DFT results

Task: estimate the PBEsol on HSE06 geometries result for the W_In–Vac_Zn center in monoclinic InGaZnO4 (P2/m, #10) (Ga and Zn ordered in rows, charge +2, spin 1/2, on the In site with 6 O at a mean 2.19 Å, about C1 symmetry, nucleus: W with 7 O at 1.80 to 2.38 Å, part of the defect, 4.26 Å from the atom with the most spin) (remark: transition-metal guests' couplings missed their lab check; not fully relaxed; the isotropic part lacks core polarization).
Answer: axial ¹⁸³W hyperfine coupling b (A∥ = a + 2b) -0.04 MHz

Task: estimate the PBEsol on HSE06 geometries result for W_Hf in monoclinic HfO2 (charge -2, spin 1, about C1 symmetry, nucleus: W with 6 O at 2.03 to 2.36 Å, part of the defect and with the most spin) (remark: transition-metal guests' couplings missed their lab check; this charge is never the stable one; the orbital term is left out, and may be large; the isotropic part lacks core polarization).
Answer: axial ¹⁸³W hyperfine coupling b (A∥ = a + 2b) 6.87 MHz